adsorbed MoO(C6H6) on Mo(110) with preadsorbed O at 10.7 atoms/nm² (in-plane cell area 1.12 nm²) was studied in r2SCAN+rVV10//rev-vdW-DF2 (remark: the same calculation in rev-vdW-DF2 missed its lab check on clean surfaces; the layer rearranges into a higher form than its reference, and a lower one may exist; the layer has a lower arrangement that the search missed; it binds differently on the clean surface), where its weakening of adsorption relative to the clean surface (positive if weaker) equals 1.23 eV.